First-principles data

Si dangling bond back-bonded to two Si and one O near the HfO2/Si(001) interface, 0.6 Å into the Si from interface 2, the lower (001) face of Si against HfO2, total charge 0, reaction: among the atoms of Si-F + H2O, a step that breaks Si-F, Hf-O, O-Hf, Hf-O and O-H and forms Si-O, O-Hf, O-H, Hf-F and Hf-O / r2SCAN (remark: one path at one site in one model; a more direct path may be much lower; an end point may not be fully relaxed; not checked against measurements) / energy of the transition state relative to the neutral passivated site alone and H2O in the gas 0.80 eV